* TiN(100) (clean surface), RuO4 adsorbed on a full inhibitor layer of isopropanol (bound by iPrOH → C3H7O* + ½ H2; 5.0 per nm²), 1.78 nm² cell: r2SCAN+rVV10 shortest distance from the molecule's O to the surface's Ti 1.73 Å, Δz of the precursor's Ru from the undisturbed layer's top heavy atom, positive above it -2.2 Å, net Bader charge of the adsorbed molecule -1.88 e
* clean C54-TiSi<sub>2</sub>(001), tetraisopropoxohafnium adsorbed, 1.57 nm² cell: r2SCAN+rVV10 (remark: includes a rearrangement of the surface; the slab has a lower form) shortest distance from the molecule's O to the surface's Ti 2.00 Å, shortest distance from the molecule's Hf to the surface's Si 2.81 Å, largest Hf-O bond stretch on adsorption 13 %, net Bader charge of the adsorbed molecule -0.37 e
* amorphous TiO2 with 4.1 OH per nm², MoO2Cl2 adsorbed on a full inhibitor layer of ethanol (bound by EtOH + OH* → C2H5O* + H2O; 4.1 per nm²), less one molecule per cell,, 1.46 nm² cell: r2SCAN+rVV10 (remark: one patch of a glass that a learned potential made) shortest distance from the molecule's O to the surface's Ti 2.18 Å, shortest molybdenum–oxygen distance, from the molecule to an inhibitor 2.01 Å, Δz of the precursor's Mo from the undisturbed layer's top heavy atom, positive above it -0.6 Å, net Bader charge of the adsorbed molecule -0.24 e